DFT results

rhombohedral Bi2Te3 (bismuth telluride) in R-3m by PBE+D3(BJ) -> theoretical band gap 0.22 eV; vs measured: band gap = 0.15 eV (tellurobismuthite)
monoclinic PtNi3GeSi3 in Pm, ε_biax = +4.5% in the (010) plane by DFT (PBEsol) -> theoretical band gap 0.00 eV
trigonal Zn3PSb in P3m1, at 2 GPa by DFT (PBEsol) -> theoretical band gap 0.00 eV
CdIn2GeO6 in P-6m2, at 7.5 GPa by r2SCAN meta-GGA -> theoretical band gap 0.00 eV